{"formula": "Ag2ReF6", "sg": "P-3m1, trigonal", "xc": "SevenNet-0+D3(BJ) (machine-learned potential)", "remark": "doubtful: it relaxed to a cell whose proportions differ from the given one's by over 8%", "minimum optical phonon frequency ω_min at the Γ point (imaginary modes negative) [1/cm]": -85.01}
{"formula": "Sn3S5Te", "sg": "P31m, trigonal", "xc": "rev-vdW-DF2", "minimum optical phonon frequency ω_min at the Γ point (imaginary modes negative) [1/cm]": 57.48}
{"formula": "MnCo4Ge6", "sg": "I-42m, tetragonal", "xc": "GGA-PBEsol", "minimum optical phonon frequency ω_min at the Γ point (imaginary modes negative) [1/cm]": 89.05}
{"formula": "ZrCo2Sb", "sg": "P63/mmc", "xc": "PET-OMat-S (machine-learned potential)", "minimum optical phonon frequency ω_min at the Γ point (imaginary modes negative) [1/cm]": 86.34}
{"formula": "Mn2Au4Cu3", "sg": "C2/m, monoclinic", "xc": "PET-OMat-S (machine-learned potential)", "minimum optical phonon frequency ω_min at the Γ point (imaginary modes negative) [1/cm]": 53.42}
{"formula": "Ba2Sr2SiGe", "sg": "P-4m2, tetragonal", "xc": "vdW-DF-C09", "minimum optical phonon frequency ω_min at the Γ point (imaginary modes negative) [1/cm]": 15.91}
{"formula": "BeTiIrGa", "sg": "F-43m, cubic", "xc": "PET-OMAD-S (machine-learned potential)", "minimum optical phonon frequency ω_min at the Γ point (imaginary modes negative) [1/cm]": 154.9}
{"formula": "InGaAlP3", "sg": "P3m1", "xc": "GGA-PBEsol", "minimum optical phonon frequency ω_min at the Γ point (imaginary modes negative) [1/cm]": 59.16}
{"formula": "Fe7Ni2", "sg": "P-3m1, trigonal", "xc": "rVV10", "minimum optical phonon frequency ω_min at the Γ point (imaginary modes negative) [1/cm]": 127.7}
{"formula": "TaWAl10", "sg": "P312", "xc": "PET-OMat-S (machine-learned potential)", "minimum optical phonon frequency ω_min at the Γ point (imaginary modes negative) [1/cm]": 118.0}
{"formula": "C3H20N4S10", "sg": "Fmm2, orthorhombic", "case": "under 1.5 GPa pressure", "xc": "MACE-MPA-0+D3(BJ) (machine-learned potential)", "minimum optical phonon frequency ω_min at the Γ point (imaginary modes negative) [1/cm]": 42.32}
{"formula": "Ru2Co2Ag", "sg": "I4mm, tetragonal", "xc": "r²SCAN", "remark": "doubtful", "minimum optical phonon frequency ω_min at the Γ point (imaginary modes negative) [1/cm]": 93.53}